First-principles data

Compound  Symmetry  Case  Method  r²SCAN adsorption energy E_ads of molecularly adsorbed H₂O [eV]
hexagonal CaCu₂Zn₃  P6/mmm  (0001)-oriented surface  DFT-r2SCAN  -0.74
Ni3Sn4  C2/m  (001) surface  DFT-r2SCAN  -0.36
Y3Ni  Pnma  (010) surface  DFT-r2SCAN  -1.00
cubic Tl₃NbTe₄  I4̄3m  (110)-oriented surface  DFT-r2SCAN  -0.33
rocksalt TiC  -  (100)-oriented surface  DFT-r2SCAN  -0.57
cubic PtGaSn  F4̄3m  (111)-oriented surface  DFT-r2SCAN  -0.45
tetragonal SrRh₄Ge₆  I4̄2m  (112)-oriented surface  DFT-r2SCAN  -0.94
orthorhombic TaMnAl  Imma  (121)-oriented surface  DFT-r2SCAN  -1.08